Computed values

formula & space group & system & theory & volume per atom [Å³ per atom] \\
\hline
BeMg3Te4 & Cm & -1.5% uniaxial strain along [010] & SCAN+rVV10 & 30.1 \\